Simulation summary

r2SCAN+rVV10 run on hydrogenated amorphous silicon carbonitride (a-SiCN:H, 21 at.% H, Si46N32C26H28 cell), reaction Si-C + NH3 → Si-NH2 + H-C of one molecule with one Si-C bond, at one 1.92 Å bond picked for a low transition state, with the attacked Si bonded to 1 H, 1 N and 2 C, and the leaving C to 1 H and 3 Si at angles of 97°, 112° and 133° to the bond (remark: this method missed its lab check on reaction energies; the glass is a bond-switching model; this glass's gap and easiest reactions may be those of defects) finished: free energy of reaction (each gas at 1 bar, 25 °C) = 0.09 eV, free energy of reaction (each gas at 1 bar, 400 °C) = 0.69 eV, free energy of reaction (each gas at 1 bar, 900 °C) = 1.45 eV
r2SCAN+rVV10 run on OSG (SiCOH) with two methyl groups per three Si atoms (modeled as Si27C18O45H54), reaction Si-CH3 + HCl → Si-Cl + CH4 of one molecule with one Si-CH3 bond, at one 1.85 Å bond picked as typical, with the attacked Si bonded to 3 O and 1 C, and the leaving C to 3 H and 1 Si at angles of 108°, 112° and 113° to the bond (remark: this method missed its lab check on reaction energies; the glass is a bond-switching model) finished: free energy of reaction (each gas at 1 bar, with the by-product removed to the gas, 25 °C) = -0.97 eV, free energy of reaction (each gas at 1 bar, with the by-product removed to the gas, 400 °C) = -0.91 eV, free energy of reaction (each gas at 1 bar, with the by-product removed to the gas, 900 °C) = -0.79 eV
r2SCAN+rVV10 run on hydrogenated amorphous silicon, with 10% H (modelled as H12Si108), reaction Si-H + H2 → Si-H + H2 of one molecule with one Si-H bond, at one 1.5 Å bond picked for a low product, with the attacked Si bonded to 1 H and 3 Si, and the leaving H to 1 Si (remark: this method missed its lab check on reaction energies; a learned potential made the glass; some cells of the glass have a lower form; an exchange, so it measures only a rearrangement of the glass; counted from a lower form of the glass) finished: free energy of reaction (each gas at 1 bar, with the by-product removed to the gas, 25 °C) = 0.00 eV, free energy of reaction (each gas at 1 bar, with the by-product removed to the gas, 400 °C) = 0.00 eV, free energy of reaction (each gas at 1 bar, with the by-product removed to the gas, 900 °C) = 0.00 eV
r2SCAN+rVV10 run on amorphous Na2Si2O5, reaction Si-O + H2O → Si-OH + H-O of one molecule with one Si-O bond, at one 1.56 Å bond picked as typical, with the attacked Si bonded to 4 O, and the leaving O to 1 Si and 3 Na at angles of 112°, 113° and 144° to the bond (remark: this method missed its lab check on reaction energies; a learned potential made the glass; other bonds change too; the search is unsure in glasses with a metal; the attacked bond doesn't fully break; includes a lasting rearrangement of the glass) finished: free energy of reaction (each gas at 1 bar, 25 °C) = 0.63 eV, free energy of reaction (each gas at 1 bar, 400 °C) = 1.27 eV, free energy of reaction (each gas at 1 bar, 900 °C) = 2.10 eV
r2SCAN+rVV10 run on silicon-rich hydrogenated amorphous silicon nitride (SiN:H) with 13% H (modelled as Si52N56H16), reaction Si-N + HF → Si-F + H-N of one molecule with one Si-N bond, at one 1.78 Å bond picked for a low transition state, with the attacked Si bonded to 3 N and 1 Si, and the leaving N to 3 Si at angles of 103° and 113° to the bond (remark: this method missed its lab check on reaction energies; the glass is a bond-switching model; the attacked bond doesn't fully break) finished: free energy of reaction (each gas at 1 bar, 25 °C) = -0.95 eV, free energy of reaction (each gas at 1 bar, 400 °C) = -0.37 eV, free energy of reaction (each gas at 1 bar, 900 °C) = 0.39 eV
r2SCAN+rVV10 run on vitreous LaAlO3, reaction La-O + H2O → La-OH + H-O of one molecule with one La-O bond, at one 2.22 Å bond picked for a low transition state and for a low product, with the attacked La bonded to 6 O, and the leaving O to 3 La at angles of 118° and 127° to the bond (remark: this method missed its lab check on reaction energies; a learned potential made the glass; other bonds change too; the search is unsure in glasses with a metal; the molecule falls apart with no barrier; the attacked bond doesn't fully break) finished: free energy of reaction (each gas at 1 bar, 25 °C) = -1.23 eV, free energy of reaction (each gas at 1 bar, 400 °C) = -0.58 eV, free energy of reaction (each gas at 1 bar, 900 °C) = 0.24 eV
r2SCAN+rVV10 run on carbon-doped oxide (SiCOH) with one CH3 per Si (amorphous Si22C22O33H66 model), reaction Si-O + HBr → Si-Br + H-O of one molecule with one Si-O bond, at one 1.63 Å bond picked as typical, with the attacked Si bonded to 3 O and 1 C, and the leaving O to 2 Si at an angle of 130° to the bond (remark: this method missed its lab check on reaction energies; the glass is a bond-switching model) finished: free energy of reaction (each gas at 1 bar, 25 °C) = 0.97 eV, free energy of reaction (each gas at 1 bar, 400 °C) = 1.53 eV, free energy of reaction (each gas at 1 bar, 900 °C) = 2.23 eV
r2SCAN+rVV10 run on SiOₓ (amorphous, x = 1.75, cell formula Si40O70), reaction Si-O + H2O → Si-OH + H-O of one molecule with one Si-O bond, at one 1.63 Å bond picked as typical, with the attacked Si bonded to 4 O, and the leaving O to 2 Si at an angle of 139° to the bond (remark: this method missed its lab check on reaction energies; the glass is a bond-switching model; other bonds change too) finished: free energy of reaction (each gas at 1 bar, 25 °C) = 1.24 eV, free energy of reaction (each gas at 1 bar, 400 °C) = 1.88 eV, free energy of reaction (each gas at 1 bar, 900 °C) = 2.71 eV
r2SCAN+rVV10 run on amorphous SiOCN containing 11 atomic percent hydrogen (modeled as Si40O40N18C10H14), reaction Si-N + HCl → Si-Cl + H-N of one molecule with one Si-N bond, at one 1.81 Å bond picked as typical, with the attacked Si bonded to 2 O and 2 N, and the leaving N to 3 Si at angles of 106° and 127° to the bond (remark: this method missed its lab check on reaction energies; the glass is a bond-switching model) finished: free energy of reaction (each gas at 1 bar, 25 °C) = 1.45 eV, free energy of reaction (each gas at 1 bar, 400 °C) = 2.06 eV, free energy of reaction (each gas at 1 bar, 900 °C) = 2.84 eV
r2SCAN+rVV10 run on glassy phosphosilicate network of composition Si32P4O74 with 0.125 P atoms per Si, reaction P-O + H2 → P-H + H-O of one molecule with one P-O bond, at one 1.58 Å bond picked for a low product, with the attacked P bonded to 4 O, and the leaving O to 1 P and 1 Si at an angle of 147° to the bond (remark: this method missed its lab check on reaction energies; the glass is a bond-switching model) finished: free energy of reaction (each gas at 1 bar, 25 °C) = 0.42 eV, free energy of reaction (each gas at 1 bar, 400 °C) = 0.89 eV, free energy of reaction (each gas at 1 bar, 900 °C) = 1.51 eV
r2SCAN+rVV10 run on vitreous Y2Si2O7, reaction Si-O + H2O → Si-OH + H-O of one molecule with one Si-O bond, at one 1.62 Å bond picked for a low transition state, with the attacked Si bonded to 4 O, and the leaving O to 1 Si and 2 Y at angles of 94° and 126° to the bond (remark: this method missed its lab check on reaction energies; a learned potential made the glass; other bonds change too; the search is unsure in glasses with a metal; the attacked bond doesn't fully break) finished: free energy of reaction (each gas at 1 bar, 25 °C) = 0.72 eV, free energy of reaction (each gas at 1 bar, 400 °C) = 1.36 eV, free energy of reaction (each gas at 1 bar, 900 °C) = 2.19 eV
r2SCAN+rVV10 run on vitreous GeS2, reaction Ge-S + HF → Ge-F + H-S of one molecule with one Ge-S bond, at one 2.25 Å bond picked for a low transition state, with the attacked Ge bonded to 4 S, and the leaving S to 2 Ge at an angle of 104° to the bond (remark: this method missed its lab check on reaction energies; a learned potential made the glass; other bonds change too; includes a lasting rearrangement of the glass) finished: free energy of reaction (each gas at 1 bar, 25 °C) = -0.15 eV, free energy of reaction (each gas at 1 bar, 400 °C) = 0.42 eV, free energy of reaction (each gas at 1 bar, 900 °C) = 1.15 eV
r2SCAN+rVV10 run on Si36O75H6 model of amorphous SiO2 with a 1:6 OH-to-Si ratio, reaction Si-O + NH3 → Si-NH2 + H-O of one molecule with one Si-O bond, at one 1.62 Å bond picked for a low product, with the attacked Si bonded to 4 O, and the leaving O to 2 Si at an angle of 152° to the bond (remark: this method missed its lab check on reaction energies; the glass is a bond-switching model) finished: free energy of reaction (each gas at 1 bar, 25 °C) = 0.16 eV, free energy of reaction (each gas at 1 bar, 400 °C) = 0.80 eV, free energy of reaction (each gas at 1 bar, 900 °C) = 1.60 eV
r2SCAN+rVV10 run on vitreous Si3N4, reaction Si-N + HCl → Si-Cl + H-N of one molecule with one Si-N bond, at one 1.74 Å bond picked for a low transition state, with the attacked Si bonded to 4 N, and the leaving N to 3 Si at angles of 91° and 124° to the bond (remark: this method missed its lab check on reaction energies; a learned potential made the glass; the molecule falls apart with no barrier; the attacked bond doesn't fully break) finished: free energy of reaction (each gas at 1 bar, 25 °C) = 2.24 eV, free energy of reaction (each gas at 1 bar, 400 °C) = 2.88 eV, free energy of reaction (each gas at 1 bar, 900 °C) = 3.71 eV
r2SCAN+rVV10 run on amorphous silicon nitride with 20 at.% incorporated H (SiN:H, simulated as Si44N62H26), reaction Si-N + HF → Si-F + H-N of one molecule with one Si-N bond, at one 1.76 Å bond picked as typical, with the attacked Si bonded to 4 N, and the leaving N to 3 Si at angles of 120° and 122° to the bond (remark: this method missed its lab check on reaction energies; the glass is a bond-switching model; other bonds change too; the attacked bond doesn't fully break) finished: free energy of reaction (each gas at 1 bar, 25 °C) = 1.03 eV, free energy of reaction (each gas at 1 bar, 400 °C) = 1.64 eV, free energy of reaction (each gas at 1 bar, 900 °C) = 2.41 eV
r2SCAN+rVV10 run on hydrogenated amorphous silicon carbonitride (a-SiCN:H, 39 at.% H, Si36N22C28H54 cell), reaction Si-CH3 + H2S → Si-SH + CH4 of one molecule with one Si-CH3 bond, at one 1.87 Å bond picked for a low product, with the attacked Si bonded to 2 N and 2 C, and the leaving C to 3 H and 1 Si at angles of 109°, 110° and 114° to the bond (remark: this method missed its lab check on reaction energies; the glass is a bond-switching model) finished: free energy of reaction (each gas at 1 bar, with the by-product removed to the gas, 25 °C) = -0.92 eV, free energy of reaction (each gas at 1 bar, with the by-product removed to the gas, 400 °C) = -0.85 eV, free energy of reaction (each gas at 1 bar, with the by-product removed to the gas, 900 °C) = -0.75 eV
r2SCAN+rVV10 run on amorphous SiOₓ with x = 1.5 (modelled as Si44O66), reaction Si-Si + HF → Si-F + H-Si of one molecule with one Si-Si bond, at one 2.33 Å bond picked for a low transition state, with the attacked Si bonded to 2 O and 2 Si, and the leaving Si to 2 O and 2 Si at angles of 101°, 111° and 122° to the bond (remark: this method missed its lab check on reaction energies; the glass is a bond-switching model) finished: free energy of reaction (each gas at 1 bar, 25 °C) = -0.50 eV, free energy of reaction (each gas at 1 bar, 400 °C) = 0.08 eV, free energy of reaction (each gas at 1 bar, 900 °C) = 0.84 eV
r2SCAN+rVV10 run on amorphous La2O3, reaction La-O + HF → La-F + H-O of one molecule with one La-O bond, at one 2.39 Å bond picked for a low transition state and for a low product, with the attacked La bonded to 6 O, and the leaving O to 3 La at angles of 105° and 106° to the bond (remark: this method missed its lab check on reaction energies; a learned potential made the glass; other bonds change too; the search is unsure in glasses with a metal; the molecule falls apart with no barrier; the attacked bond doesn't fully break) finished: free energy of reaction (each gas at 1 bar, 25 °C) = -2.70 eV, free energy of reaction (each gas at 1 bar, 400 °C) = -2.12 eV, free energy of reaction (each gas at 1 bar, 900 °C) = -1.38 eV
r2SCAN+rVV10 run on hydrogenated amorphous silicon carbide (SiC:H) with 42% H (modelled as Si40C44H60), reaction Si-Si + NH3 → Si-NH2 + H-Si of one molecule with one Si-Si bond, at one 2.21 Å bond picked as typical, with the attacked Si bonded to 1 H, 2 C and 1 Si, and the leaving Si to 3 C and 1 Si at angles of 88°, 100° and 115° to the bond (remark: this method missed its lab check on reaction energies; the glass is a bond-switching model; other bonds change too; the attacked bond doesn't fully break) finished: free energy of reaction (each gas at 1 bar, 25 °C) = 1.59 eV, free energy of reaction (each gas at 1 bar, 400 °C) = 2.20 eV, free energy of reaction (each gas at 1 bar, 900 °C) = 2.97 eV
r2SCAN+rVV10 run on amorphous ZrO2, reaction Zr-O + HCl → Zr-Cl + H-O of one molecule with one Zr-O bond, at one 2.18 Å bond picked as typical, with the attacked Zr bonded to 7 O, and the leaving O to 3 Zr at angles of 102° and 103° to the bond (remark: this method missed its lab check on reaction energies; a learned potential made the glass; other bonds change too; the search is unsure in glasses with a metal; the molecule splits at another bond first; the attacked bond doesn't fully break) finished: free energy of reaction (each gas at 1 bar, 25 °C) = 1.53 eV, free energy of reaction (each gas at 1 bar, 400 °C) = 2.13 eV, free energy of reaction (each gas at 1 bar, 900 °C) = 2.90 eV
r2SCAN+rVV10 run on vitreous InGaZnO4, reaction In-O + H2O → In-OH + H-O of one molecule with one In-O bond, at one 2.19 Å bond picked as typical, with the attacked In bonded to 6 O, and the leaving O to 4 In at angles of 108°, 112° and 139° to the bond (remark: this method missed its lab check on reaction energies; a learned potential made the glass; other bonds change too; the search is unsure in glasses with a metal; the attacked bond doesn't fully break) finished: free energy of reaction (each gas at 1 bar, 25 °C) = 1.13 eV, free energy of reaction (each gas at 1 bar, 400 °C) = 1.80 eV, free energy of reaction (each gas at 1 bar, 900 °C) = 2.66 eV
r2SCAN+rVV10 run on vitreous GeSe2, reaction Se-Se + HF → Se-F + H-Se of one molecule with one Se-Se bond, at one 2.41 Å bond picked for a low transition state and for a low product, with the attacked Se bonded to 1 Ge and 1 Se, and the leaving Se to 1 Ge and 1 Se at an angle of 86° to the bond (remark: this method missed its lab check on reaction energies; a learned potential made the glass) finished: free energy of reaction (each gas at 1 bar, 25 °C) = 1.13 eV, free energy of reaction (each gas at 1 bar, 400 °C) = 1.66 eV, free energy of reaction (each gas at 1 bar, 900 °C) = 2.32 eV
r2SCAN+rVV10 run on borosilicate glass with four B to 15 Si (modelled as Si30B8O72), reaction B-O + H2O → B-OH + H-O of one molecule with one B-O bond, at one 1.36 Å bond picked as typical, with the attacked B bonded to 3 O, and the leaving O to 1 B and 1 Si at an angle of 125° to the bond (remark: this method missed its lab check on reaction energies; the glass is a bond-switching model) finished: free energy of reaction (each gas at 1 bar, 25 °C) = 0.34 eV, free energy of reaction (each gas at 1 bar, 400 °C) = 0.91 eV, free energy of reaction (each gas at 1 bar, 900 °C) = 1.61 eV
r2SCAN+rVV10 run on methyl-terminated OSG (SiCOH) with Me/Si ≈ 0.33 (Si30C10O55H30 cell), reaction Si-O + HF → Si-F + H-O of one molecule with one Si-O bond, at one 1.61 Å bond picked as typical, with the attacked Si bonded to 4 O, and the leaving O to 2 Si at an angle of 132° to the bond (remark: this method missed its lab check on reaction energies; the glass is a bond-switching model) finished: free energy of reaction (each gas at 1 bar, 25 °C) = 0.65 eV, free energy of reaction (each gas at 1 bar, 400 °C) = 1.23 eV, free energy of reaction (each gas at 1 bar, 900 °C) = 1.97 eV
r2SCAN+rVV10 run on fluorosilicate glass (SiOF) with 7% F (modelled as Si36F8O68), reaction Si-O + H2 → Si-H + H-O of one molecule with one Si-O bond, at one 1.62 Å bond picked as typical, with the attacked Si bonded to 4 O, and the leaving O to 2 Si at an angle of 150° to the bond (remark: this method missed its lab check on reaction energies; the glass is a bond-switching model) finished: free energy of reaction (each gas at 1 bar, 25 °C) = 1.80 eV, free energy of reaction (each gas at 1 bar, 400 °C) = 2.28 eV, free energy of reaction (each gas at 1 bar, 900 °C) = 2.91 eV
r2SCAN+rVV10 run on vitreous Si4O5N2, reaction Si-O + HF → Si-F + H-O of one molecule with one Si-O bond, at one 1.62 Å bond picked as typical, with the attacked Si bonded to 4 O, and the leaving O to 2 Si at an angle of 131° to the bond (remark: this method missed its lab check on reaction energies; a learned potential made the glass) finished: free energy of reaction (each gas at 1 bar, 25 °C) = 0.71 eV, free energy of reaction (each gas at 1 bar, 400 °C) = 1.28 eV, free energy of reaction (each gas at 1 bar, 900 °C) = 2.02 eV
r2SCAN+rVV10 run on vitreous Si2N2O, reaction Si-O + HCl → Si-Cl + H-O of one molecule with one Si-O bond, at one 1.63 Å bond picked as typical, with the attacked Si bonded to 2 O and 2 N, and the leaving O to 2 Si at an angle of 135° to the bond (remark: this method missed its lab check on reaction energies; a learned potential made the glass; the molecule splits at another bond first) finished: free energy of reaction (each gas at 1 bar, 25 °C) = 2.07 eV, free energy of reaction (each gas at 1 bar, 400 °C) = 2.66 eV, free energy of reaction (each gas at 1 bar, 900 °C) = 3.41 eV
r2SCAN+rVV10 run on vitreous AlN, reaction Al-N + NH3 → Al-NH2 + H-N of one molecule with one Al-N bond, at one 1.84 Å bond picked as typical, with the attacked Al bonded to 4 N, and the leaving N to 4 Al at angles of 85°, 126° and 129° to the bond (remark: this method missed its lab check on reaction energies; a learned potential made the glass; other bonds change too; the search is unsure in glasses with a metal; the attacked bond doesn't fully break; includes a lasting rearrangement of the glass) finished: free energy of reaction (each gas at 1 bar, 25 °C) = 2.52 eV, free energy of reaction (each gas at 1 bar, 400 °C) = 3.19 eV, free energy of reaction (each gas at 1 bar, 900 °C) = 4.03 eV
r2SCAN+rVV10 run on vitreous SiO2, reaction Si-O + H2S → Si-SH + H-O of one molecule with one Si-O bond, at one 1.63 Å bond picked for a low transition state, with the attacked Si bonded to 4 O, and the leaving O to 2 Si at an angle of 117° to the bond (remark: this method missed its lab check on reaction energies; a learned potential made the glass) finished: free energy of reaction (each gas at 1 bar, 25 °C) = 1.20 eV, free energy of reaction (each gas at 1 bar, 400 °C) = 1.81 eV, free energy of reaction (each gas at 1 bar, 900 °C) = 2.58 eV
r2SCAN+rVV10 run on vitreous Hf2Si2O5N2, reaction Hf-N + HF → Hf-F + H-N of one molecule with one Hf-N bond, at one 2.22 Å bond picked as typical, with the attacked Hf bonded to 3 O and 4 N, and the leaving N to 4 Hf at angles of 94°, 112° and 113° to the bond (remark: this method missed its lab check on reaction energies; a learned potential made the glass; other bonds change too; the search is unsure in glasses with a metal; the molecule splits at another bond first; the attacked bond doesn't fully break) finished: free energy of reaction (each gas at 1 bar, 25 °C) = -0.27 eV, free energy of reaction (each gas at 1 bar, 400 °C) = 0.31 eV, free energy of reaction (each gas at 1 bar, 900 °C) = 1.06 eV
r2SCAN+rVV10 run on vitreous Al2SiO5, reaction Al-O + HF → Al-F + H-O of one molecule with one Al-O bond, at one 1.8 Å bond picked as typical, with the attacked Al bonded to 4 O, and the leaving O to 3 Al at angles of 123° and 127° to the bond (remark: this method missed its lab check on reaction energies; a learned potential made the glass; other bonds change too; the search is unsure in glasses with a metal; the molecule falls apart with no barrier; the attacked bond doesn't fully break) finished: free energy of reaction (each gas at 1 bar, 25 °C) = 0.55 eV, free energy of reaction (each gas at 1 bar, 400 °C) = 1.15 eV, free energy of reaction (each gas at 1 bar, 900 °C) = 1.95 eV
r2SCAN+rVV10 run on vitreous HfAl2O5, reaction Hf-O + HF → Hf-F + H-O of one molecule with one Hf-O bond, at one 2.12 Å bond picked for a low transition state, with the attacked Hf bonded to 6 O, and the leaving O to 2 Al and 1 Hf at angles of 100° and 106° to the bond (remark: this method missed its lab check on reaction energies; a learned potential made the glass; the search is unsure in glasses with a metal; the molecule falls apart with no barrier; the attacked bond doesn't fully break) finished: free energy of reaction (each gas at 1 bar, 25 °C) = -0.16 eV, free energy of reaction (each gas at 1 bar, 400 °C) = 0.42 eV, free energy of reaction (each gas at 1 bar, 900 °C) = 1.17 eV